First-principles data

Formula, Case, Functional, Remark, Result
"freestanding (011)-oriented ZrO2 thin film 8 cation layers thick, cut from the ferroelectric orthorhombic Pca2_1 phase", "polarization along c, H2O adsorbed on both sides, 2 per side per 38 Å² surface cell", r²SCAN+rVV10, not checked against measurements; it may have no barrier to the lower form; only metastable, average length of the bond from H2O to its 1 coordinating metal ion at the positive polar termination 2.30 Å; average Bader charge of H2O coordinated to 1 cation on the positively polarized surface 0.01 e
(11-20) slab in vacuum with 10 cation layers cleaved from bulk wurtzite GaN (space group P6_3mc), 1 HF adsorbed on each surface per 29 Å² cell, r²SCAN+rVV10, not checked against measurements, "E_surf (mean of both faces, relative to the crystal and free HF at 0 K) 0.8 J m-2; energy with respect to bulk wurtzite (P63mc) and gas-phase HF at 0 K 141.9 meV per cation; binding energy per adsorbed HF relative to the pristine film (negative for favorable binding) -2.495 eV"
dissociation step *CH3CO → *CH3 + *CO on the (0001) facet of Co, -, rev-vdW-DF2, not checked against measurements, "energy change of the surface reaction, each species adsorbed on its own -0.58 eV"
amorphous In-Ga-Zn oxide (In:Ga:Zn = 5:1:6), "O atom (bonded to 2 In and 2 Zn at 2.05 to 2.26 Å), defect-free, quenched sample 3", LAK on r²SCAN geometries, such values missed their lab check; a learned potential made the glass, electric quadrupole coupling constant C_Q of the O-17 nucleus -3.40 MHz